When low quartz (silica) is calculated with RPBE (remark: doubtful: it includes the strain energy of another functional's geometry), the E_f is -2.52 eV atom⁻¹. In experiments on it, the formation enthalpy is -3.14 eV/atom (α quartz, 298 K).

When a bromine-on-selenium substitution (site 2 of 4) in tungsten hafnium selenide (WHf3Se8) (space group Pmm2) (1 out of 16) is calculated with optB88-vdW, the near-Fermi-level density of states (DOS, window half-width ≈ 0.4 eV) is 0.513 states/eV per atom.

We ran r²SCAN+rVV10 on a (110) film of Cs2PtBr6 (about 8 Å thick, with I for the outermost Br) and found that its calculated smallest direct gap is 1.056 eV.

We ran PBE+D3(BJ) on an atomically thin sheet of SnPtS2Se2 (space group C2/m) (number of layers: 3) and found that its average distance from each atom to its closest neighbor is 2.483 Å, its vertical distance between the top and bottom atoms is 14.63 Å and its mean layer spacing is 5.737 Å.

We ran r2SCAN on a neutral phosphorus-on-arsenic antisite defect in Al2PAs (space group R3m) (relative to the pure elements, supercell of 64 atoms) and found that its defect formation energy is -0.25 eV.

When Br substituting for Se in PdTeSe (space group P3m1) (1 in 9) is calculated with SCAN (remark: doubtful: it includes the strain energy of another functional's geometry), the energy of substitution is -0.12 eV.

We ran r2SCAN on intermetallic Fe4MnCo2Pt (space group P4/mmm) and found that its average volume per atom is 12.4 A^3/atom.

When the (100) surface of Zr5C2N3 (space group C2/m) (14.6 Å film) is calculated with r2SCAN, the near-Fermi-level density of states (DOS, window half-width ≈ 0.2 eV) is 0.237 states/eV per atom.

When a neutral hydrogen interstitial defect in Mg2SSe (space group R3m) (32-atom host supercell) is calculated with HSE06@PBE, the calculated largest spacing between adjacent energy levels near the Fermi level is 1.638 eV, the calculated energy of the lowest unoccupied state relative to the highest occupied state is 1.638 eV, the total spin moment per cell is 1 Bohr magnetons and the maximum spin magnetic moment on a single atom is 0.186 Bohr magnetons.

When CdBrI (space group P3m1) is calculated with r²SCAN+rVV10, the calculated smallest direct gap is 2.675 eV.

When indium gallium selenide (InGaSe2) (space group R3m) is calculated with PBE+D3(BJ), the average volume per atom is 26.8 A^3/atom.

We ran r2SCAN on a sheet of tetradymite-type Bi2Te2Se (space group R-3m) (1 layer) (remark: doubtful: it includes the strain energy of another functional's geometry) and found that its E_f is -0.33 eV atom⁻¹.

When the (010) surface of NaNO2 (space group Imm2) (8.2 Å film) is calculated with PBE, the VBM depth below vacuum is 6.22 eV.

When InGa3AlPAs4 (space group Cm) is calculated with r2SCAN, the average volume per atom is 23.3 A^3/atom.

We ran PBEsol on an atomically thin sheet of PtSSe (space group P3m1) (number of layers: 2) (remark: doubtful) and found that its EA is 4.30 eV.

We ran r2SCAN on magnesium metasilicate (space group R32) and found that its calculated largest spacing between adjacent energy levels near the Fermi level is 5.629 eV and its calculated energy of the lowest unoccupied state relative to the highest occupied state is 5.629 eV. In the lab, MgSiO3 (enstatite, Pbca) shows a band gap of 8.8 eV (300 K, normal-incidence specular reflectance).

When Al8As7P (space group P3m1) is calculated with GFN1-xTB (tight binding), the average volume per atom is 21.6 A^3/atom.

We ran optB88-vdW on the (001) surface of Ta2C (space group Fd-3m) (8.8 Å film) and found that its WF is 4.30 eV.

When Al2InGaN3As (space group Amm2) is calculated with PET-OMat-S (machine-learned potential), the mixing energy relative to In3GaN3As and Al3GaN3As in the Amm2 structure is -66.09 meV atom⁻¹.

When the (11-20) surface of cadmium zinc telluride (CdZnTe2) (space group P3m1) (8.8 Å thin film) is calculated with PBEsol, the VBM depth below vacuum is 5.39 eV.

When the (10-10) surface of magnesium telluride (space group P6_3mc) (12.0 Å thin film) is calculated with PBE0@PBE, the VBM depth below vacuum is 6.50 eV.

When WGeSi (space group Amm2) is calculated with PBE, the near-Fermi-level density of states (DOS, window half-width ≈ 0.4 eV) is 0.204 states/eV per atom.

When a neutral sulfur-site vacancy (next to 3 Mo) in titanium molybdenum sulfide (TiMoS4) (space group P-6m2) (24-atom host supercell) is calculated with GFN1-xTB (tight binding), the near-Fermi-level density of states (DOS, window half-width ≈ 0.4 eV) is 0.391 states/eV per atom.

We ran PBEsol on the (010) surface of intermetallic MoAg (space group P2_1/m) (12.3 Å thin film) and found that its surface energy σ is 2.09 J/m².